1. SrNaBO3(100) surface [P21/c], top layer O, then O and NaSrB: DFT-r2SCAN position of filled surface states above the valence band edge 0.27 eV, surface LUMO depth below the bulk conduction band minimum 0.24 eV, tensile surface stress τ averaged over in-plane directions 0.2 N/m
2. CoBr2 [P-3m1], (10-10) surface, ending in Br over Co: r2SCAN+U+rVV10 position of filled surface states above the valence band edge 0.31 eV, tensile surface stress τ averaged over in-plane directions 0.6 N/m
3. CuErSrS3(001) surface [Cmcm], top layer half a plane of SrCuS, then S: DFT-r2SCAN (remark: 4f levels left out) position of filled surface states above the valence band edge 0.42 eV, tensile surface stress τ averaged over in-plane directions -0.2 N/m
4. Al2SrSiO3N2(010) surface [P212121], top layer Sr, then N (out of AlN), Al (out of AlN) and O: DFT-r2SCAN position of filled surface states above the valence band edge 1.66 eV, surface LUMO depth below the bulk conduction band minimum 0.71 eV, tensile surface stress τ averaged over in-plane directions -1.3 N/m
5. CaCN2(100) surface [Pnma], top layer N, then Ca: DFT-r2SCAN position of filled surface states above the valence band edge 0.25 eV, surface LUMO depth below the bulk conduction band minimum 0.34 eV, tensile surface stress τ averaged over in-plane directions -0.5 N/m
6. Na2Nb2P6O21(0001) surface [P63/m], top layer half a plane of Na, then Nb: DFT-r2SCAN position of filled surface states above the valence band edge 0.49 eV, surface LUMO depth below the bulk conduction band minimum 0.74 eV, tensile surface stress τ averaged over in-plane directions -0.5 N/m
7. wolframite-type MoMgO4(110) surface [P2/c], top layer 2 O, then MgMo: DFT-r2SCAN position of filled surface states above the valence band edge 0.62 eV, tensile surface stress τ averaged over in-plane directions -0.6 N/m
8. calcite-type ScBO3(01-12) surface [R-3c], top layer half a plane of BO, then O: DFT-r2SCAN position of filled surface states above the valence band edge 0.46 eV, tensile surface stress τ averaged over in-plane directions 1.0 N/m
9. SrSbAsO6 [P312], (0001) surface, ending in half a plane of Sr over 3 O: DFT-r2SCAN position of filled surface states above the valence band edge 0.27 eV, tensile surface stress τ averaged over in-plane directions -1.1 N/m
10. V4O3F9(001) surface [C2], top layer half a plane of O, then F: r2SCAN+U position of filled surface states above the valence band edge 0.18 eV, tensile surface stress τ averaged over in-plane directions -0.7 N/m
11. CoPSe(010) surface [Pbca], top layer Se, then CoP: DFT-r2SCAN position of filled surface states above the valence band edge 0.22 eV, surface LUMO depth below the bulk conduction band minimum 0.26 eV, tensile surface stress τ averaged over in-plane directions 0.4 N/m
12. Y4N2Te2Se(001) surface [C2/m], top layer Te, then Y: DFT-r2SCAN position of filled surface states above the valence band edge 0.30 eV, tensile surface stress τ averaged over in-plane directions -1.0 N/m
13. ordered Ga0.5Al0.5N(110) surface [I-42d], top layer GaAlN2, then GaAlN2: DFT-r2SCAN position of filled surface states above the valence band edge 0.32 eV, surface LUMO depth below the bulk conduction band minimum 0.36 eV, tensile surface stress τ averaged over in-plane directions -0.8 N/m
14. La2O6S(20-1) surface [C2/c], top layer 2 O, then O: DFT-r2SCAN position of filled surface states above the valence band edge 0.27 eV, surface LUMO depth below the bulk conduction band minimum 0.12 eV, tensile surface stress τ averaged over in-plane directions 1.9 N/m
15. KZn(HPO4)(H2PO4)·H2O [P-1], (001) surface, ending in H over H2O2: DFT-r2SCAN position of filled surface states above the valence band edge 0.12 eV, tensile surface stress τ averaged over in-plane directions 0.7 N/m
16. Ba2Si3O8 [P21/c], (102) surface, ending in Ba over O and O: DFT-r2SCAN position of filled surface states above the valence band edge 0.49 eV, tensile surface stress τ averaged over in-plane directions -0.1 N/m